Calculated properties

ωB97M-V//PBE0-D3(BJ) gives the gas-phase reaction SiH3(OtBu) → SiH3(OH) + Me2C=CH2 (remark: not checked against measurements) an enthalpy of activation, ΔH‡, at T = 298 K for one step of 231.4 kJ/mol, an activation Gibbs energy ΔG‡ at 298 K and 1 bar for a single step of 227 kJ/mol, an activation Gibbs energy ΔG‡ at 500 K and 1 bar for a single step of 226 kJ/mol and an activation Gibbs energy ΔG‡ at 700 K and 1 bar for a single step of 225 kJ/mol.
r2SCAN-D4//ωB97X-D3(BJ) predicts that gas-phase SiH₂Cl₂ oxidative addition at the iridium center of [Ir(acac)(CO)₂] affording [Ir(SiH₂Cl)(acac)Cl(CO)₂] (acac: acetylacetonate) (remark: the same calculation in ωB97M-V missed its lab check on activation energies; part of the path wasn't followed, so the barrier may be higher) has an activation enthalpy ΔH‡ at 298 K for the singlet pathway from isolated reactants of 70.0 kJ/mol.
ωB97M-V//ωB97X-D3(BJ) predicts that the gas-phase reaction Si(CH3)2(N(CH3)2)2 + Si(OCH3)(OSiH3)3 → Si(CH3)2(OCH3)(N(CH3)2) + Si(OSiH3)3(N(CH3)2) (second reactant: a molecular model of a methoxy group; surface modeled: silica) (remark: not checked against measurements; part of the path wasn't followed, so the barrier may be higher) has an activation enthalpy ΔH‡ at 298 K for the singlet pathway from isolated reactants of 62.1 kJ/mol.
PBE0-D3(BJ) gives the gas-phase reaction MoCpEt(CO)3 → MoCpH(CO)3 + C2H4 (remark: not checked against measurements) an enthalpy of activation, ΔH‡, at T = 298 K for one step of 195.4 kJ/mol and a one-step activation entropy at 298 K and 1 bar of 8 J/(mol K).
ωB97M-V//PBE0-D3(BJ) predicts that the gas-phase reaction In(dmap)3 + H2O → In(OH)(dmap)2 + Hdmap (dmap: 1-dimethylamino-2-propoxo) (remark: not checked against measurements; the saddle lies below the separated products; the reactants first form a complex; the barrier from the reactants' complex may be much higher) has a HTS − ΣH(separated reactants) at 298 K, one step of -18.2 kJ/mol, a GTS − ΣG(separated reactants) at 298 K and 1 bar, one step of 32 kJ/mol, a GTS − ΣG(separated reactants) at 500 K and 1 bar, one step of 66 kJ/mol and a GTS − ΣG(separated reactants) at 700 K and 1 bar, one step of 99 kJ/mol.
ωB97M-V//PBE0-D3(BJ) gives the gas-phase reaction PtCp2 + H2O → PtCp(OH) + CpH (remark: not checked against measurements; the saddle lies below the separated products; the barrier from the reactants' complex may be much higher) a HTS − ΣH(separated reactants) at 298 K, one step of 56.0 kJ/mol, a GTS − ΣG(separated reactants) at 298 K and 1 bar, one step of 102 kJ/mol, a GTS − ΣG(separated reactants) at 500 K and 1 bar, one step of 133 kJ/mol and a GTS − ΣG(separated reactants) at 700 K and 1 bar, one step of 164 kJ/mol.
CCSD(T)//PBE0-D3(BJ) gives the gas-phase reaction Zr(OEt)4 → Zr(OH)(OEt)3 + C2H4 (remark: not checked against measurements) an enthalpy of activation, ΔH‡, at T = 298 K for one step of 279.5 kJ/mol.
CCSD(T)//ωB97X-D3(BJ) predicts that the gas-phase silylation SiH3N(CH3)2 + Si2H6 → CH3N(CH3)SiH2SiH3 + SiH4 (remark: not checked against measurements) has an activation enthalpy ΔH‡ at 298 K for the singlet pathway from isolated reactants of 230.8 kJ/mol.
ωB97M(2)//PBE0-D3(BJ) gives the gas-phase reaction SiHF3 → SiF2 + HF (remark: the same calculation in ωB97M-V missed its lab check on main-group barriers) a ΔH‡ at 298 K for one step of 363.9 kJ/mol.
r2SCAN-D4//PBE0-D3(BJ) gives the gas-phase reaction SbH2(OEt) → SbH + EtOH (remark: not checked against measurements; the products need a change of spin) an enthalpy of activation, ΔH‡, at T = 298 K for one step of 182.0 kJ/mol.
ωB97M(2)//PBE0-D3(BJ) gives the gas-phase reaction MgEt2 + H2O → MgEt(OH) + C2H6 (remark: not checked against measurements; the reactants first form a complex; the barrier from the reactants' complex may be much higher) a HTS − ΣH(separated reactants) at 298 K, one step of -32.5 kJ/mol.
ωB97M-V//ωB97X-D3(BJ) gives the gas-phase oxidative addition of SiH₂Cl₂ to Rh(CH₂CHCH₂)(CO)₂ to form RhH(CH₂CHCH₂)(SiHCl₂)(CO)₂ (remark: this method missed its lab check on activation energies; part of the path wasn't followed, so the barrier may be higher; a lower saddle may exist) an activation enthalpy ΔH‡ at 298 K for the singlet pathway from isolated reactants of -1.4 kJ/mol.
PBE0-D3(BJ) gives the gas-phase reaction Sb(NiPr2)3 → Sb(NHiPr)(NiPr2)2 + propene (remark: not checked against measurements) an enthalpy of activation, ΔH‡, at T = 298 K for one step of 257.3 kJ/mol and a one-step activation entropy at 298 K and 1 bar of -8 J/(mol K).
CCSD(T)//PBE0-D3(BJ) predicts that the gas-phase reaction TeEt2 + H2O → TeEt(OH) + C2H6 (remark: not checked against measurements; the barrier from the reactants' complex may be much higher) has a HTS − ΣH(separated reactants) at 298 K, one step of 270.6 kJ/mol.
PW6B95-D3(BJ)//ωB97X-D3(BJ) predicts that the gas-phase reaction between MoO₂F₂ and SiH₄ yielding the addition product MoO(SiH₃)(OH)F₂ (remark: not checked against measurements) has an activation enthalpy ΔH‡ at 298 K for the singlet pathway from isolated reactants of 159.9 kJ/mol.
ωB97M-V//PBE0-D3(BJ) gives the gas-phase reaction Si(nPr)Cl3 + NH3 → Si(nPr)Cl2(NH2) + HCl (remark: not checked against measurements; the barrier from the reactants' complex may be much higher) a HTS − ΣH(separated reactants) at 298 K, one step of 51.8 kJ/mol, a GTS − ΣG(separated reactants) at 298 K and 1 bar, one step of 98 kJ/mol, a GTS − ΣG(separated reactants) at 500 K and 1 bar, one step of 131 kJ/mol and a GTS − ΣG(separated reactants) at 700 K and 1 bar, one step of 163 kJ/mol.
ωB97M(2)//PBE0-D3(BJ) predicts that the gas-phase reaction La(OtBu)3 → La(OH)(OtBu)2 + Me2C=CH2 (remark: not checked against measurements) has an enthalpy of activation, ΔH‡, at T = 298 K for one step of 273.1 kJ/mol.
ωB97M-V//PBE0-D3(BJ) predicts that the gas-phase reaction Si(NMe2)3(O2CH) → SiH(NMe2)3 + CO2 (remark: not checked against measurements) has an enthalpy of activation, ΔH‡, at T = 298 K for one step of 227.1 kJ/mol, an activation Gibbs energy ΔG‡ at 298 K and 1 bar for a single step of 231 kJ/mol, an activation Gibbs energy ΔG‡ at 500 K and 1 bar for a single step of 233 kJ/mol and an activation Gibbs energy ΔG‡ at 700 K and 1 bar for a single step of 235 kJ/mol.
r2SCAN-D4//PBE0-D3(BJ) predicts that the gas-phase reaction PEt3 + NH3 → PEt2(NH2) + C2H6 (remark: not checked against measurements; the barrier from the reactants' complex may be much higher) has a HTS − ΣH(separated reactants) at 298 K, one step of 271.7 kJ/mol.
r2SCAN-D4//ωB97X-D3(BJ) gives the gas-phase reaction Si(CH3)3(OCH3) + Si(OOH)(OSiH3)3 → Si(CH3)3(OOSi(OSiH3)3) + CH3OH (second reactant: a molecular model of a hydroperoxide; surface modeled: silica) (remark: not checked against measurements) an activation enthalpy ΔH‡ at 298 K for the singlet pathway from isolated reactants of 74.6 kJ/mol.
CCSD(T)//PBE0-D3(BJ) predicts that the gas-phase reaction SiMe3(OMe) + H2O → SiMe2(OH)(OMe) + CH4 (remark: not checked against measurements; the barrier from the reactants' complex may be much higher) has a HTS − ΣH(separated reactants) at 298 K, one step of 186.5 kJ/mol.
PBE0-D3(BJ)//ωB97X-D3(BJ) predicts that the gas-phase proton-transfer reaction In(CH₃)₃ + CH₃OH → In(CH₃O)(CH₃)₂ + CH₄ (remark: the same calculation in ωB97M-V missed its lab check on activation energies) has an activation enthalpy ΔH‡ at 298 K for the singlet pathway from isolated reactants of 25.4 kJ/mol.
ωB97M-V//PBE0-D3(BJ) predicts that the gas-phase reaction GaH2(NEtMe) → GaH2(NHMe) + C2H4 (remark: not checked against measurements) has an enthalpy of activation, ΔH‡, at T = 298 K for one step of 302.7 kJ/mol, an activation Gibbs energy ΔG‡ at 298 K and 1 bar for a single step of 302 kJ/mol, an activation Gibbs energy ΔG‡ at 500 K and 1 bar for a single step of 302 kJ/mol and an activation Gibbs energy ΔG‡ at 700 K and 1 bar for a single step of 302 kJ/mol.
RPBE//PBE0-D3(BJ) gives the gas-phase reaction Ti(CH3)2Cp2 → Ti(CH2)Cp2 + CH4 (remark: the same calculation in ωB97M-V missed its lab check on main-group barriers) a ΔH‡ at 298 K for one step of 112.2 kJ/mol.
r2SCAN-D4//PBE0-D3(BJ) predicts that the gas-phase reaction Sb(NHMe)3 → SbH(NHMe)2 + HN=CH2 (remark: not checked against measurements) has an enthalpy of activation, ΔH‡, at T = 298 K for one step of 177.8 kJ/mol.
PBE0-D3(BJ)//ωB97X-D3(BJ) gives the gas-phase oxidative addition Ir(acac)(CO)2 + CH3CH2I → Ir(C2H5)(acac)I(CO)2 (acac: acetylacetonate) (remark: the same calculation in ωB97M-V missed its lab check on activation energies; backside and radical paths weren't searched) an activation enthalpy ΔH‡ at 298 K for the singlet pathway from isolated reactants of 163.5 kJ/mol.
PBE0-D3(BJ) gives the gas-phase reaction La(NEt2)3 → LaH(NEt2)2 + EtN=CHMe (remark: not checked against measurements; the saddle lies below the separated products) an enthalpy of activation, ΔH‡, at T = 298 K for one step of 99.4 kJ/mol and a one-step activation entropy at 298 K and 1 bar of 3 J/(mol K).
r2SCAN-D4//PBE0-D3(BJ) predicts that the gas-phase reaction Ga(OEt) → GaH + MeCHO (remark: not checked against measurements; the saddle lies below the separated products) has an enthalpy of activation, ΔH‡, at T = 298 K for one step of 169.0 kJ/mol.
r2SCAN-D4//ωB97X-D3(BJ) gives the gas-phase proton-transfer reaction SiH₂Cl₂ + HCOOH → SiHCl₂OCHO + H₂ (remark: the same calculation in ωB97M-V missed its lab check on activation energies) an activation enthalpy ΔH‡ at 298 K for the singlet pathway from isolated reactants of 67.6 kJ/mol.
ωB97M-V//PBE0-D3(BJ) predicts that the gas-phase reaction Mo(OMe)6 → MoH(OMe)5 + HCHO (remark: not checked against measurements) has an enthalpy of activation, ΔH‡, at T = 298 K for one step of 203.7 kJ/mol, an activation Gibbs energy ΔG‡ at 298 K and 1 bar for a single step of 206 kJ/mol, an activation Gibbs energy ΔG‡ at 500 K and 1 bar for a single step of 206 kJ/mol and an activation Gibbs energy ΔG‡ at 700 K and 1 bar for a single step of 207 kJ/mol.
ωB97M(2)//PBE0-D3(BJ) predicts that the gas-phase reaction SiH2Br2 + H2O → SiHBr2(OH) + H2 (remark: not checked against measurements; the barrier from the reactants' complex may be much higher) has a HTS − ΣH(separated reactants) at 298 K, one step of 140.2 kJ/mol.
ωB97M-V//ωB97X-D3(BJ) predicts that CrO₂Cl₂ + CO → CrOCl₂ + CO₂ (O transfer, gas phase) (remark: this method missed its lab check on activation energies; spin-contaminated) has an activation enthalpy ΔH‡ at 298 K for the singlet pathway from isolated reactants of 83.3 kJ/mol.